First-principles data

La3AuGa3Ge2 (space group P-62m), (10-10) surface, 6.3 Å film by HISS -> E_vac − EF 2.7 eV
InPd2Ti (space group P63/mmc), (10-10) slab, 3.8 Å thick layer by r2SCAN+SOC -> E_vac − EF 4.4 eV
Nb2Ti (space group I4/mmm), (100) slab, 11.4 Å thick layer by PBEsol -> E_vac − EF 3.7 eV
Nb4ZnSi (space group P4/mcc), (101) surface, 3.9 Å film by r2SCAN -> E_vac − EF 4.1 eV
RhLaSiN (space group P4/nmm), (100) slab, 4.0 Å thick layer by r2SCAN -> E_vac − EF 3.1 eV
AuVNb2 (space group P4/mmm), (110) slab, 6.8 Å thick layer by r2SCAN+SOC -> E_vac − EF 4.4 eV
RuPt5Pd4 (space group P4/mmm), (101) surface, 10.8 Å film by N12 -> E_vac − EF 4.7 eV
Pt5Fe4Nb (space group P4/mmm), (101) slab, 10.8 Å thick layer by HSE06 -> E_vac − EF 4.5 eV
AgS2 (space group Fmmm), 2D sheet, 3 ML by rVV10 -> E_vac − EF 5.6 eV
AlGaPdLa (space group R3m), (11-20) slab, 6.4 Å thick layer by MGGAC -> E_vac − EF 3.9 eV
β-ZrSi (space group Cmcm), (100) surface, 11.2 Å film by TM -> E_vac − EF 4.0 eV
SnPd8Pt2 (space group C2/m), (001) slab, 11.9 Å thick layer by PBEsol -> E_vac − EF 5.0 eV
SnAuCu (space group I4/mmm), (100) slab, 4.1 Å thick layer by LDA -> E_vac − EF 4.4 eV
Nb2WCrC2 (space group P4mm), (110) surface, 8.9 Å film by HSE06 -> E_vac − EF 4.5 eV
GaCo4Se8 (space group F-43m), (001) slab, 10.0 Å thick layer by vdW-DF3-opt1 -> E_vac − EF 5.3 eV
AlB2-type MgB2 (space group P6/mmm), (10-11) surface, 6.3 Å film by r2SCAN+rVV10 -> E_vac − EF 3.8 eV
Hf2TaS3Se3, V substituting for Ta in a sheet, 25% V by PBEsol (remark: doubtful) -> E_vac − EF 5.1 eV
Cu2PtMn (space group I4/mmm), (100) slab, 7.4 Å thick layer by r2SCAN -> E_vac − EF 4.4 eV
Fe6ZrGe4 (space group R-3m), (0001) surface, 13.1 Å film by r2SCAN (remark: not the ground state) -> E_vac − EF 5.2 eV
Sn4Pt2Rh (space group R-3m), (10-11) slab, 10.9 Å thick layer by HSE06 -> E_vac − EF 4.3 eV
InTi5 (space group Amm2), (010) slab, 8.8 Å thick layer by r2SCAN -> E_vac − EF 3.3 eV
TaW2Mo (space group F-43m), (110) surface, 11.2 Å film by r2SCAN+SOC -> E_vac − EF 4.7 eV
GaInYLa (space group P4mm), (110) slab, 13.0 Å thick layer by HSE06 -> E_vac − EF 3.4 eV
SnAg2Au (space group I-4m2), (100) slab, 4.3 Å thick layer by r2SCAN+rVV10 -> E_vac − EF 4.3 eV